DFT results

## adsorbed Zn cluster of size n = 6 on an isolated MoS2 monolayer with a 1/16 fraction of S vacancies in its top S plane, adsorbed without reacting with the surface
r2SCAN+rVV10 results
remark: this method missed its lab check; only one of the forms has an atom in the vacancy; a larger cell may hold a lower, longer shape
energy of the heaped or upright form less the flat-lying form: -1.21 eV

## adsorbed niobium cluster of 2 atoms on single-layer MoSe2, adsorbed without reacting with the surface
rev-vdW-DF2 results
remark: the same calculation in r2SCAN+rVV10 missed its lab check; rests on an intact structure that is metastable against reacting with the surface
energy of the heaped or upright form less the flat-lying form: 0.75 eV

## cluster of 4 zinc atoms on the tungsten (110) surface with half a monolayer of oxygen ordered (2×1) in threefold hollow sites, adsorbed without reacting with the surface
r2SCAN+rVV10 results
remark: this method missed its lab check; a larger cell may hold a lower, longer shape; the flat form isn't level
energy of the heaped or upright form less the flat-lying form: 0.28 eV

## Ta2 supported on trimethylsilylated α-cristobalite SiO2(101) with OSiMe3 and OH surface densities of 2.4 and 2.4 nm⁻², respectively, adsorbed without reacting with the surface
HSE06+D3(BJ)//r2SCAN+rVV10 results
remark: the same calculation in r2SCAN+rVV10 missed its lab check; may include a change of the surface itself; an atom lies within the surface; rests on an intact structure that is metastable against reacting with the surface; the flat form isn't level
energy of the heaped or upright form less the flat-lying form: 0.77 eV

## Pd_2 on β-Si3N4(10-10) (4.5 NH2 nm⁻² and 4.5 NH nm⁻²), adsorbed without reacting with the surface
rev-vdW-DF2 results
remark: the same calculation in r2SCAN+rVV10 missed its lab check
energy of the heaped or upright form less the flat-lying form: 0.34 eV

## a 5-atom Mg cluster on bare ZrN(100), unreacted with the surface
PBEsol results
remark: the same calculation in r2SCAN+rVV10 missed its lab check; a larger cell may hold a lower, longer shape
energy of the heaped or upright form less the flat-lying form: 0.76 eV

## a 5-atom Co cluster on bare α-MoO3(010), unreacted with the surface
r2SCAN+rVV10 results
remark: this method missed its lab check; an atom lies within the surface; may include a change of the surface itself; the flat form isn't level
energy of the heaped or upright form less the flat-lying form: 0.43 eV

## a 6-atom In cluster on bare C54-TiSi2(001), unreacted with the surface
PBEsol results
remark: the same calculation in r2SCAN+rVV10 missed its lab check; the thin slab distorts; the surface is metastable, as it has a lower form
energy of the heaped or upright form less the flat-lying form: -0.04 eV

## Ir2 on F-terminated α-Al2O3(0001) (bridging F density 15.3 nm⁻²), adsorbed without reacting with the surface
r2SCAN+rVV10 results
remark: this method missed its lab check
energy of the heaped or upright form less the flat-lying form: -0.16 eV

## adsorbed palladium cluster of 6 atoms on single-layer MoTe2, adsorbed without reacting with the surface
HSE06+D3(BJ)//r2SCAN+rVV10 results
remark: the same calculation in r2SCAN+rVV10 missed its lab check
energy of the heaped or upright form less the flat-lying form: 0.05 eV

## 4-atom Ta cluster on the Rh(111) surface, adsorbed without reacting with the surface
r2SCAN+rVV10 results
remark: this method missed its lab check; the slab's magnetism may be an artefact
energy of the heaped or upright form less the flat-lying form: 1.61 eV

## In_4 cluster on the clean InP(110) surface, adsorbed without reacting with the surface
PBEsol results
remark: the same calculation in r2SCAN+rVV10 missed its lab check; the heaped form may be barely stable, or a saddle; the flat form isn't level
energy of the heaped or upright form less the flat-lying form: 0.89 eV

## Mg 4-atom cluster supported on TiN(111) with a complete O layer occupying the next layer of N sites, adsorbed without reacting with the surface
RPBE results
remark: the same calculation in r2SCAN+rVV10 missed its lab check; an idealized termination
energy of the heaped or upright form less the flat-lying form: 0.73 eV

## a 5-atom Zn cluster on bare cubic TaN(100), distorted, unreacted with the surface
PBEsol results
remark: the same calculation in r2SCAN+rVV10 missed its lab check; a larger cell may hold a lower, longer shape; a soft, vacancy-free slab, unlike the real crystal
energy of the heaped or upright form less the flat-lying form: 0.48 eV

## 4-atom Mg cluster on the Mo(110) surface, adsorbed without reacting with the surface
r2SCAN+rVV10 results
remark: this method missed its lab check; a larger cell may hold a lower, longer shape
energy of the heaped or upright form less the flat-lying form: 1.61 eV

## 3-atom tin cluster supported on monolayer HfS2 in the 1T phase, adsorbed without reacting with the surface
rev-vdW-DF2 results
remark: the same calculation in r2SCAN+rVV10 missed its lab check
energy of the heaped or upright form less the flat-lying form: 0.56 eV

## cluster of 4 bismuth atoms on hydroxylated monoclinic HfO2(-111) with 2.3 terminal OH per nm² and 2.3 bridging OH per nm², adsorbed without reacting with the surface
HSE06+D3(BJ)//r2SCAN+rVV10 results
remark: the same calculation in r2SCAN+rVV10 missed its lab check; the flat form isn't level
energy of the heaped or upright form less the flat-lying form: -0.93 eV

## Mn_3 cluster on the clean TiC(100) surface, adsorbed without reacting with the surface
RPBE results
remark: the same calculation in r2SCAN+rVV10 missed its lab check
energy of the heaped or upright form less the flat-lying form: 0.73 eV

## a 2-atom Pd cluster on bare Si(100), with buckled dimers (p(2×2)), unreacted with the surface
rev-vdW-DF2 results
remark: the same calculation in r2SCAN+rVV10 missed its lab check; an atom lies within the surface
energy of the heaped or upright form less the flat-lying form: 0.70 eV